orthorhombic HfSi (space group Pnma), (201) slab, outer planes as cut: Hf/Hf/HfSi/Si at depths of 0.0/0.1/0.7/1.4 Å, axes: 6.9 × 3.8 × 5.2 Å / rev-vdW-DF2 (remark: not checked against measurements) / work function: 3.73 eV
Rh(111) with 1/4 ML of substitutional Al in the topmost layer / PBEsol (remark: the added element's arrangement is assumed) / work function: 5.10 eV
cubic TiN (space group Fm-3m), (601) slab, vicinal to (100), no surface reconstruction / r²SCAN+rVV10 on rescaled PBEsol geometries (remark: not checked against measurements) / work function: 2.90 eV [measured: TiN (Fm-3m): work function = 3.9 eV (device electrode)]
cubic RuAl (space group Pm-3m), (501) slab, unreconstructed, vicinal to Al-ended (100), second lowest-energy edge termination in PBEsol at midway chemical potentials, whose least coordinated atom is Al with 8 neighbours, with 0.5 fewer Al atoms per period than the crystal and its terraces would have / r²SCAN+rVV10 on rescaled PBEsol geometries (remark: not checked against measurements) / work function: 3.77 eV